We ran r²SCAN on the zirconium niobium beryllium boride ZrNbBe$_{2}$B$_{2}$ (No. 194) and found that its K$_{0}$ is 203 GPa.
When dicopper oxide (No. 224) (compare: mixture) is calculated with LDA against the same mixture, the LDA decomposition energy (compound minus competing-phase mixture) is 28 meV per atom.
When spinel ZnY$_{2}$Se$_{4}$ is calculated with HSE06+D3, the calculated minimum vertical gap between the valence and conduction bands is 1.02 eV, the crystal density is 5.13 g/cc and the formation energy ΔE$_{cp}$ relative to the most competing phases is 80 meV per atom.
When the tantalum tin telluride Ta$_{4}$SnTe (No. 51) is calculated with PBE, the crystal density is 13.10 g/cc, the formation energy ΔE$_{cp}$ relative to the most competing phases is 64 meV per atom, the cohesive energy (E$_{coh}$) is 6.41 eV/atom and the density of states at the Fermi level is 0.53 per eV per atom.
We ran r²SCAN on niobia (No. 12) and found that its enthalpy of formation is -2.9 eV/atom. In the lab, Nb2O5 (phase not stated) shows a formation enthalpy of -1903.3 kJ/mol.
When ThOSe (P213) is calculated with PBE, the crystal density is 8.42 g/cc, the formation energy ΔE$_{cp}$ relative to the most competing phases is 48 meV per atom and the cohesive energy (E$_{coh}$) is 6.87 eV/atom. In the lab, ThOSe (PbFCl type, P4/nmm) shows a density of 9.49 g/cm³ (X-ray density, X-ray diffraction).
We ran r2SCAN+U on the sodium nickel iron fluoride Na$_{3}$NiFe$_{5}$F$_{18}$ (No. 150) (remark: the magnetic order is undecided) and found that its largest atomic magnetic moment is 4.08 μ_B, its magnetisation μ$_{0M}$ is 0.17 T and its energy change from FM to the most stable non-FM ordering is -21 meV per magnetic atom.
When Na5SbS4 (Cmc21) is calculated with r²SCAN, the crystal density is 2.34 g/cc, the formation energy ΔE$_{cp}$ relative to the most competing phases is 44 meV per atom and the cohesive energy (E$_{coh}$) is 3.05 eV/atom.
We ran r²SCAN on YNi2Si (P63/mmc) and found that its atomic volume is 16 Å3/atom.
When the mercury chromium oxide Hg$_{3}$CrO$_{6}$ (No. 2) is calculated with r2SCAN, on the structure from r2SCAN+rVV10, of the electrons alone, the index of refraction computed with r²SCAN is 2.324 and the r²SCAN-calculated refractive index anisotropy Δn is 0.302.
When Hg$_{2}$B$_{2}$O$_{5}$ (No. 15) is calculated with r2SCAN+rVV10, the enthalpy of formation is -1.6 eV/atom.
When GaAgSiSe$_{4}$ (No. 82) is calculated with HSE06, the calculated band gap E$_{g}$ is 2.8 eV. In the lab, GaAgSiSe4 (orthorhombic) shows a band gap of 2.63 eV.
When the manganese rhodium arsenide MnRhAs (No. 216) is calculated with PBE, the net magnetic moment μ is 1.0 Bohr magnetons per atom.
We ran r2SCAN+U on Li3Cr3V4O10 (C2/m) and found that its net magnetic moment μ is 0.1 Bohr magnetons per atom.
We ran r2SCAN+rVV10 on platinum dibromide (No. 166) and found that its largest atomic magnetic moment is 1.13 μ_B, its magnetisation μ$_{0M}$ is 0.00 T and its energy change from FM to the most stable non-FM ordering is -31.1 meV per magnetic atom.
We ran r²SCAN on Li2CoS2 (P-4m2) and found that its atomic volume is 16 Å3/atom.